Simulation summary

1. prereaction complex for the insertion InCl₃(g) + SiCl₂(g) → In(SiCl₃)Cl₂(g), spin singlet: PW6B95-D3(BJ)//ωB97X-D3(BJ) (remark: not checked against measurements) H_rel (298 K, separated reactants as zero) -77.3 kJ mol⁻¹
2. the product complex of the gas-phase ligand exchange RuOF4 + Al(CH3)3 → RuO(CH3)F3 + Al(CH3)2F, singlet: r²SCAN-D4//ωB97X-D3(BJ) (remark: not checked against measurements) H_rel (298 K, separated reactants as zero) -320.5 kJ mol⁻¹
3. reactant complex (RC) for the ligand-exchange reaction MoO₂F₂ + AlH₃ → MoH(O)₂F + AlH₂F in the gas phase, spin singlet: ωB97M-V//ωB97X-D3(BJ) (remark: not checked against measurements) H_rel (298 K, separated reactants as zero) -123.6 kJ mol⁻¹
4. gas-phase encounter complex of WF₆ and Si(OSiH₃)₃ leading to WF₅ and SiF(OSiH₃)₃, doublet; second reactant: a molecular model of an E′ centre, which is a threefold Si with an unpaired electron; surface modeled: silica: r²SCAN-D4//ωB97X-D3(BJ) (remark: not checked against measurements; strong spin-orbit coupling is left out) H_rel (298 K, separated reactants as zero) -14.1 kJ mol⁻¹
5. reactant complex of the gas-phase abstraction Ni(EtCp)2 + H → Ni(cyclo[C(CH2CH2)CHCHCHCH])(EtCp) + H2, spin-1/2 state: ωB97M-V//ωB97X-D3(BJ) (remark: not checked against measurements) H_rel (298 K, separated reactants as zero) -72.8 kJ mol⁻¹
6. reactant complex of the gas-phase protolysis Rh(CH2CHCHCH2)Cp + HCOOH → Rh(CH2CHCHCH2)(HCOO) + CpH, spin singlet: PBE0-D3(BJ)//ωB97X-D3(BJ) (remark: not checked against measurements) H_rel (298 K, separated reactants as zero) -35.1 kJ mol⁻¹
7. reactant complex of the gas-phase ligand exchange MoO2I2 + SiH3N(CH3)2 → MoO2(N(CH3)2)I + SiH3I, spin singlet: ωB97M-V//ωB97X-D3(BJ) (remark: not checked against measurements) H_rel (298 K, separated reactants as zero) -50.0 kJ mol⁻¹
8. the product complex of the gas-phase reaction Al(CH3CH(CH3)O)(CH3)2 + SiH3OH → Al(OSiH3)(CH3)2 + CH3CH(CH3)OH, singlet; second reactant: a molecular model of a lone silanol, in its smallest model; surface modeled: silica: PBE0-D3(BJ)//ωB97X-D3(BJ) (remark: not checked against measurements) H_rel (298 K, separated reactants as zero) -117.3 kJ mol⁻¹
9. reactant complex of the gas-phase oxygen transfer MoI4 + N2O → MoOI4 + N2, spin triplet: PBE0-D3(BJ)//ωB97X-D3(BJ) (remark: not checked against measurements) H_rel (298 K, separated reactants as zero) -6.7 kJ mol⁻¹
10. the product complex of the gas-phase protolysis Ir(EtCp)(chd) + HI → Ir(chd)I + EtCpH, singlet; EtCpH: 1-ethylcyclopentadiene, chd: 1,3-cyclohexadiene: PW6B95-D3(BJ)//ωB97X-D3(BJ) (remark: not checked against measurements) H_rel (298 K, separated reactants as zero) -56.4 kJ mol⁻¹
11. product complex of the gas-phase ligand exchange Cu(iPr-amd) + Al(CH3)2Cl → CuCl + Al(iPr-amd)(CH3)2, singlet; iPr-amd: N,N'-diisopropylacetamidinate: r²SCAN-D4//ωB97X-D3(BJ) (remark: not checked against measurements) H_rel (298 K, separated reactants as zero) -268.7 kJ mol⁻¹
12. the reactant complex of the gas-phase reaction Mo(MeCp)(CO)(NO) + HOSiH2OSiH2OH → MoH(OSiH2OSiH2OH)(MeCp)(CO)(NO), singlet; second reactant: a molecular model of a pair of neighbouring silanols; surface modeled: silica: r²SCAN-D4//ωB97X-D3(BJ) (remark: not checked against measurements) H_rel (298 K, separated reactants as zero) -175.2 kJ mol⁻¹
13. the reactant complex of the gas-phase ligand exchange WO2Cl2 + BH3 → WH(O)2Cl + BH2Cl, singlet: r²SCAN-D4//ωB97X-D3(BJ) (remark: not checked against measurements) H_rel (298 K, separated reactants as zero) -102.8 kJ mol⁻¹
14. reactant complex of the gas-phase oxidative addition Ru(CH3)Cp(CO) + NH3 → RuH(CH3)(NH2)Cp(CO), spin singlet: r²SCAN-D4//ωB97X-D3(BJ) (remark: not checked against measurements) H_rel (298 K, separated reactants as zero) -113.1 kJ mol⁻¹
15. the product complex of the gas-phase silylation Mo(CH2CHCH2)Cp(CO)2 + SiH4 → Mo(CH2CHCH2)(SiH3)(CO)2 + CpH, singlet: r²SCAN-D4//ωB97X-D3(BJ) (remark: not checked against measurements) H_rel (298 K, separated reactants as zero) 97.2 kJ mol⁻¹
16. reactant complex of the gas-phase oxidative addition Ir(hfac)(CO) + NH3 → IrH(hfac)(NH2)(CO), singlet; hfac: hexafluoroacetylacetonate: r²SCAN-D4//ωB97X-D3(BJ) (remark: not checked against measurements) H_rel (298 K, separated reactants as zero) -222.3 kJ mol⁻¹